{"compound": "tetragonal Ba3CrO5", "space_group": "I4/mcm", "method": "r2SCAN+U", "volume [Å³/atom]": 17.3}
{"compound": "C-type Dy2O3", "method": "G₀W₀@r2SCAN", "remark": "4f levels left out", "theoretical G0W0 direct quasiparticle gap [eV]": 6.14}
{"compound": "NdCu4Hg", "space_group": "F-43m", "method": "DFT (PBEsol)", "remark": "4f moments left out", "magnetization M [Bohr magnetons per atom]": 0.00}
{"compound": "Heusler Co2TiSn (221)", "method": "r2SCAN meta-GGA", "surface energy γ [J/m²]": 2.28}